According to HISS, Sc₄Ag₂CuAl(112̄0) surface (space group No. 166) (thickness t = 7.1 Å) has a calculated band gap of 0.00 eV.